Calculated properties

methylated amorphous SiO2 as a model for SiOCH, with 2.8 Si–CH3 nm⁻² and 1.4 OH nm⁻², reaction O-H* + Si(OH)(OtBu)3 → O-Si(OH)(OtBu)2* + tBuOH (Si(OH)(OtBu)3 = tris(tert-butoxy)(hydroxy)silane), 1.45 nm² cell; r²SCAN+rVV10 (remark: this method missed its lab check on barriers; one patch of a glass that a learned potential made; the slab may have a lower form); activation barrier from the adsorbed state 1.18 eV; ETS relative to the separated reactants 0.10 eV
Si(100)-(2×1)-H with singly H-terminated dimer atoms, reaction Si-H* + HfCl4 → Si-Cl* + HfHCl3 (ligand's swap with surface hydrogen), 1.18 nm² cell; ωB97M-V//r²SCAN+rVV10 (remark: not checked against measurements); activation energy from the adsorbed state 1.23 eV; ETS relative to separated reactants 0.68 eV; barrier for the back reaction of the adsorbed products 0.34 eV; maximum uphill energy along the full pathway through desorption, from any state to any later one 1.63 eV